Calculated properties

[binary-encounter-Bethe (BEB) theory on G0W0 levels//ωB97X-D3(BJ)] gaseous c-C6H12, name: cyclohexane (remark: not checked against measurements): total electron impact ionisation cross-section at 12 eV = 0.262 Å², total electron impact ionisation cross-section at 15 eV = 2.00 Å², total electron impact ionisation cross-section at 20 eV = 5.87 Å², total electron impact ionisation cross-section at 30 eV = 11.6 Å², total electron impact ionisation cross-section at 50 eV = 16.2 Å², total electron impact ionisation cross-section at 70 eV = 17.1 Å²
[r2SCAN meta-GGA] amorphous InGaZnO_x (In/Ga/Zn molar ratio 1/2/1), O atom (bonded to 1 In, 2 Ga and 1 Zn; to 2 Ga and 1 Zn without the defect; 2.00 Å from the defect) at an O vacancy with one H 3.3 Å away (charge -1; as H on metal; the missing O was bonded to 2 Ga and 1 Zn; the metals nearest to the vacant site are In at 1.5 Å, Ga at 1.8 Å, Zn at 2.1 Å, In at 3.2 Å and Ga at 3.3 Å) (remark: not checked against measurements; a learned potential made the glass; metals trap two of the electrons, and in HSE06 such forms are almost never as stable as charge +1; without the cell's charged background, about 0.2 eV higher per unit of positive charge; with the core hole its sign may differ): O 1s BE shift (initial state only) vs. mean O BE of the defect-free film = -0.53 eV, O 1s binding energy shift without final-state effects, relative to the same atom in the absence of the defect = -0.16 eV
[HSE06 ΔSCF] Al2O3/In0.5Ga0.5As(001) stack (As-terminated substrate), As atom (bonded to 1 H at 1.53 Å, 2 Ga at 2.49 to 2.50 Å and 1 In at 2.66 Å; bonded to the added H; 9.7 Å into the In0.5Ga0.5As from the other interface) at interstitial H (charge +1; 9.0 Å into the In0.5Ga0.5As from the interface) in a stack (remark: atoms' shifts narrowly missed their lab check; one small model of the interface; the alloy is an ordered stand-in): defect-induced shift in the As 3d binding energy of the same atom = 0.90 eV
[r2SCAN+rVV10//rev-vdW-DF2] dissociation of adsorbed N2O into adsorbed NO and N on Cl-precovered Ir(111) (7.8 Cl atoms per nm²), periodic surface cell of 1.03 square nanometres (remark: the same calculation in rev-vdW-DF2 missed its lab check on clean surfaces' barriers; the search may have missed a lower arrangement of the layer; an earlier saddle may be higher; it binds differently on the clean surface): transition-state destabilization relative to the clean surface, both energies referenced to the gas (positive = less stable) = 1.21 eV
[r2SCAN meta-GGA] amorphous InGaZnO_x (In/Ga/Zn molar ratio 1/3/2), In atom (bonded to 5 O; 2.67 Å from the defect) at interstitial H (charge +1; as a hydroxyl; nearest metals Zn at 2.5 Å, Zn at 2.5 Å, In at 2.6 Å, In at 2.7 Å and In at 2.8 Å) (remark: not checked against measurements; a learned potential made the glass; without the cell's charged background, about 0.2 eV higher per unit of positive charge; with the core hole its sign may differ): In 1s BE shift (initial state only) vs. mean In BE of the defect-free film = 0.36 eV, In 1s binding energy shift without final-state effects, relative to the same atom in the absence of the defect = 0.31 eV
[r2SCAN+rVV10] organosilicate glass (SiCOH) with one methyl group to three Si (modelled as Si30C10O55H30), reaction Si-O + CH3OH → Si-OCH3 + H-O of one molecule with one Si-O bond, at one 1.63 Å bond picked for a low product, with the attacked Si bonded to 3 O and 1 C, and the leaving O to 2 Si at an angle of 151° to the bond (remark: not checked against measurements; the glass is a bond-switching model): energy of the pre-reaction complex relative to the gas-phase molecule and the bare glass = -0.24 eV
[optB86b-vdW on r2SCAN geometries] ditantalum carbide (Ta2C) [P-3m1], vacancy-mediated La diffusion, on the Ta sublattice, in a pair with one Ta vacancy (remark: not checked against measurements; activation energies built on it missed their lab check): migration barrier within the (001) plane = 4.75 eV, upper limit on the migration energy for diffusion in all three dimensions = 6.88 eV, maximum saddle-point energy of the dopant-moving jumps, with the lowest dopant–vacancy pair as zero = 4.75 eV
[transition-state theory on r2SCAN+rVV10] clean (2×2)-reconstructed InP(111)A surface, reaction PH2C(CH3)3(g) → PHC(CH3)3* + H* (dissociative adsorption; PHC(CH3)3 goes to the In atom and H to the P atom) at two bonded surface atoms (bare In and bare P), 1.80 nm² simulation cell (remark: this method missed its lab check on barriers): log10 of the rate constant in s⁻¹ from the adsorbed state at 400 °C = 5.2, log10 of the rate constant in s⁻¹ from the adsorbed state at 550 °C = 6.6, log10 of the rate constant in s⁻¹ from the adsorbed state at 700 °C = 7.6
[LAK on r2SCAN geometries] amorphous InGaZnO_x (In/Ga/Zn molar ratio 1/1/4), Zn atom (bonded to 4 O; 3.76 Å from the defect) at an O vacancy (charge 0; the missing O was bonded to 2 In and 2 Zn; nearest metals In at 1.5 Å, Zn at 1.8 Å, Zn at 2.2 Å, Ga at 3.0 Å and In at 3.1 Å) (remark: such values missed their lab check; a learned potential made the glass): C_Q(⁶⁷Zn) = 19.9 MHz
[RPBE + harmonic transition-state theory on rescaled r2SCAN geometries and vibrations] moly disilicide (MoSi2) [I4/mmm], migration of the S interstitial, highest-D direction, (001) in-plane (remark: not checked against measurements; most of the impurity would be trapped at vacancies, so a measured diffusivity would be lower): log10 of the diffusion coefficient in m²/s at 100 °C = -19.2, log10 of the diffusion coefficient in m²/s at 400 °C = -13.7, log10 of the diffusion coefficient in m²/s at 800 °C = -11.2, diffusion Ea (local Arrhenius slope, 400 °C) = 0.91 eV, log10 D0 (D0 in m²/s, T = 400 °C) = -6.9
[HSE06 on r2SCAN geometries] amorphous-phase Ga2O3, Ga atom (bonded to 5 O; 2.42 Å from the defect) at an O vacancy holding two H (charge +2; as one H on metal and a hydroxyl; the missing O was bonded to 3 Ga; nearest metals Ga at 1.7 Å, Ga at 2.1 Å, Ga at 2.9 Å, Ga at 3.3 Å and Ga at 3.4 Å) (remark: such values missed their lab check; a learned potential made the glass): ⁷¹Ga QCC (C_Q) = 15.9 MHz
[binary-encounter-Bethe (BEB) theory on G0W0 levels//ωB97X-D3(BJ)] gaseous InH(NEtMe), name: (ethylmethylamido)hydridoindium (remark: not checked against measurements): Maxwellian electron-impact ionization rate coefficient at Te = 2 eV = 9.3e-16 m³/s, Maxwellian electron-impact ionization rate coefficient at Te = 3 eV = 5.4e-15 m³/s, Maxwellian electron-impact ionization rate coefficient at Te = 5 eV = 2.8e-14 m³/s, Maxwellian electron-impact ionization rate coefficient at Te = 10 eV = 1.3e-13 m³/s
[PBE0-D3(BJ)//ωB97X-D3(BJ)] gas-phase adduct of Sc(NH2)2Cl with NH3 preceding protonolysis to Sc(NH2)3 and HCl, 2S+1 = 1 (remark: not checked against measurements): H(298 K) − ΣH(free reactants, 298 K) = -115.1 kJ mol⁻¹
[r2SCAN+rVV10] a shorted capacitor of polar (Pca21) Hf0.5Zr0.5O2 (111) between Rh(111) electrodes, 6 cation planes thick, ordered alloy, fcc Rh strained to fit the film, abrupt single-domain model, polarization counted from cubic fluorite, with 1/2 F added for each outermost cation at its top interface (remark: not checked against measurements): energy difference between polarization states (up minus down) = -0.27 J m⁻², top electrode (TE) bias at which neither polarisation direction is energetically favoured (first-order approximation) = 0.37 V
[r2SCAN on r2SCAN+rVV10 geometries] amorphous SiO2 with 4.1 OH per nm², intact adsorbed tBuNH2, coverage 0.69 per nm² (remark: one small patch, and a learned potential made the glass; the surface is metastable, as it has a lower form; at best metastable, as a reacted form is lower): adsorption-induced vacuum level shift ΔE_vac (relative to the surface without adsorbate) = -0.06 eV
[optB88-vdW on rev-vdW-DF2 geometries] clean monoclinic HfO2(001), ordered monolayer of the phosphonic acid C6H2F5O3P (R-PO(OH)2 → RPO3H* + H*, R = pentafluorophenyl, H* on a surface anion) (remark: this kind of calculation missed its lab check; at one density or more, protons moved, so the layer isn't quite the equation's product; at one density or more, includes a rearrangement of the surface; at one density or more, the reference surface relaxed to a lower form): packing density with the lowest energy per molecule among 1.9, 2.53 and 3.79 = 1.90 molecules/nm²
[optB88-vdW//rev-vdW-DF2] CH3OH(a) → CH3O(a) + H(a) on Ru(0001) precovered with 0.6 p-cymene/nm², 1.59 nm² cell, cymene: p-cymene (remark: the same calculation in rev-vdW-DF2 missed its lab check on clean surfaces' barriers; the clean surface's cell may differ in width): transition-state destabilization relative to the clean surface, both energies referenced to the gas (positive = less stable) = -0.01 eV
[r2SCAN meta-GGA] an O vacancy with added H near the interface of amorphous HfO2 on amorphous SiO2, 5.5 Å into the amorphous SiO2 from interface 1 (remark: one site in one model; not checked against measurements): hydrogen binding energy (positive when bound, relative to the free atom) for a charge-conserving reaction at q = +1 = 3.87 eV, hydrogen binding energy (positive when bound, relative to the free atom) for a charge-conserving reaction at q = 0 = 0.42 eV, energy released on binding a free H atom, with the Fermi level at the valence-band maximum of amorphous HfO2 = 2.73 eV, H binding energy with EF at midgap of a-HfO2 (free-atom reference, positive = bound) = 1.76 eV
[PBE0-D3(BJ)//ωB97X-D3(BJ)] gaseous BMe2(SiMe3), name: dimethyl(trimethylsilyl)borane (remark: not checked against measurements; more diffuse functions might bind the anion more; the ion is at best metastable): adiabatic EA = 0.01 eV, vertical detachment energy (VDE) of the anion = 0.33 eV
[PBE0-D3(BJ)//ωB97X-D3(BJ)] silylation channel of the gas-phase Al(CH3)2Cl + Si2Cl6 reaction leading to Al(SiCl3)(CH3)Cl + SiCl3CH3 (remark: not checked against measurements): enthalpic barrier at 298 K from infinitely separated reactants along the singlet reaction path = 90.3 kJ mol⁻¹
[DFT (PBEsol)] clean (2 × 1) Si(001) surface, band of the antisymmetric deformation of GeH3 bonded to Si (2 modes per cell) at the reacting site after the step GeH4(g) → GeH3* + H* (at the two atoms of one dimer (bare Si and bare Si)), slab model with a cell area of 2.4 nm² (remark: not checked against measurements; the product may have lower forms): infrared intensity I⊥ (per cell, field perpendicular to the surface plane) = 1.8 km/mol
[r2SCAN-D4//ωB97X-D3(BJ)] reactant complex of the gas-phase protolysis Ni(dmap)2 + N2H4 → Ni(NH2NH)(dmap) + Hdmap, singlet; Hdmap: 1-dimethylamino-2-propanol, dmap: 1-dimethylamino-2-propoxide (remark: not checked against measurements): H(298 K) − ΣH(free reactants, 298 K) = -31.7 kJ mol⁻¹
[PBEsol on r2SCAN geometries] zirconium boride (ZrB2) [P6/mmm], vacancy-mediated Rh diffusion, substitutional on the Zr site, paired with a Zr vacancy, chemical potentials limited by the elemental phases or spontaneous vacancy formation, competing compounds neglected (remark: the same calculation in r2SCAN missed its lab check; may not be converged with the cell's size; diffusion in real samples may be far faster): diffusion activation energy at the equilibrium vacancy concentration under Zr-rich conditions = 10.09 eV, diffusion activation energy at the equilibrium vacancy concentration under B-rich conditions = 6.85 eV
[r2SCAN+rVV10] bare Si0.5Ge0.5(100), with buckled dimers (p(2×2)), etch step (*Ge)2(*SiCl)GeCl → the surface without it + GeCl2(g) (GeCl2 leaving, with its neighbour's Cl; once the site has reacted with 1 Cl2), 1.22 nm² cell (remark: this method missed its lab check on desorption; for the first to leave a perfect terrace; one random arrangement of the alloy): reaction energy for infinitely separated products = 4.72 eV